DFT results

At the HSE06 ΔSCF on r2SCAN geometries level, the vacancy–Mg complex (Vac_O–Mg_Si) in α-quartz SiO2 (charge -2, atom: Mg with 3 O at 1.90 Å, part of the defect) (remark: such values missed their lab check, which had only other elements; the frozen core may make Mg's shifts 10 to 20% too large) shows a core-level Mg 2p binding-energy shift (relative to Mg on Si's site at charge -2) of 0.26 eV.
According to PBEsol ΔSCF on r2SCAN geometries, the vacancy–Mg complex (Vac_Zn–Mg_Zn) in ZnGaInO4 (P2/m) (Ga and Zn ordered in rows, charge -2, atom: Mg with 5 O at 1.96 to 2.08 Å, part of the defect) (remark: such values missed their lab check, which had only other elements; the frozen core may make Mg's shifts 10 to 20% too large) has a core-level Mg 2p binding-energy shift (relative to Mg on Zn's site at charge 0) of -0.82 eV.
At the HSE06 ΔSCF on r2SCAN geometries level, Ge on Mg's site in MgO (Fm-3m) (charge +2, atom: Mg with 6 O at 2.05 to 2.33 Å, 4.3 Å from the defect) (remark: such values missed their lab check, which had only other elements; the frozen core may make Mg's shifts 10 to 20% too large) shows a core-level Mg 2p binding-energy shift (relative to the perfect crystal) of 0.83 eV.